Within r2SCAN+D4, tetragonal In2NSb (P-4m2, No. 115) (remark: doubtful: it includes the strain energy of another functional's geometry) is found to have a formation energy per atom of 0.16 eV per atom.